MnFe4Pt2Ni3 in Pm was studied in vdW-DF-cx, where its density of electronic states g(E) within roughly 0.2 eV on either side of the Fermi level equals 0.728 states/eV per atom, its spin polarization P close to the Fermi level equals -41.51 % and its highest spin magnetic moment among all atomic sites equals 3.254 Bohr magnetons.